formula & space group & case & functional & remark & result \\
\hline
RhCuAl4 & P4/mcc & - & hybrid DFT (HSE06) & - & density of states within about 0.4 eV of the Fermi level 0.316 states/eV per atom \\
SbRuO₃ & R3c, rhombohedral & - & DFT-LDA & - & density of states within about 0.4 eV of the Fermi level 0.455 states/eV per atom \\
Cu$_2$HgPbTe$_4$ & I-42m & - & DFT (r2SCAN) & - & density of states within about 0.4 eV of the Fermi level 0.331 states/eV per atom \\
LaZrGe & Fmmm & - & DFT (r2SCAN) & - & density of states within about 0.4 eV of the Fermi level 1.199 states/eV per atom \\
YZn$_2$Al$_2$ & Fmmm & - & DFT-LDA & - & density of states within about 0.4 eV of the Fermi level 0.269 states/eV per atom \\
Y$_6$BiO$_{12}$ & R-3 & - & LDA (VWN) & - & density of states within about 0.4 eV of the Fermi level 0.577 states/eV per atom \\
SnGeSi4 & P3m1 & +1.6% uniaxial strain along [0001], other dimensions held & DFT (PBEsol) & - & density of states within about 0.4 eV of the Fermi level 0.117 states/eV per atom; energy relative to the unstrained cell 2.835 meV/atom; uniaxial stress, positive in tension 2.467 GPa \\
Ta$_2$Nb$_4$Mo$_5$W & I4/mmm & - & DFT (PBEsol) & - & density of states within about 0.4 eV of the Fermi level 0.710 states/eV per atom; shear modulus (Hill average) 88.03 GPa; Young's modulus (Hill average) 235.4 GPa; highest zone-centre vibration of the computed cell 255.0 cm⁻¹; energy of mixing from TaNb2Mo3 and TaNb2W3 in the P4/mmm structure -1.242 meV/atom; Poisson's ratio (Hill average) 0.337 \\
Y4Zr4Pb3Sb & I4mm & - & DFT (PBEsol) & - & density of states within about 0.4 eV of the Fermi level 0.842 states/eV per atom; highest zone-centre vibration of the computed cell 213.5 cm⁻¹ \\
B2 AlRu & Pm-3m & - & revTPSS & - & density of states within about 0.4 eV of the Fermi level 0.763 states/eV per atom \\
CoPtNi$_2$N & P4/mmm & - & PBEsol+SOC & not the ground state & density of states within about 0.4 eV of the Fermi level 1.380 states/eV per atom; largest spin moment on one atom 1.209 μB; largest orbital moment on one atom, in size 0.057 μB \\
TiWC & I4$_1$md & - & DFT (r2SCAN) & - & density of states within about 0.4 eV of the Fermi level 0.390 states/eV per atom \\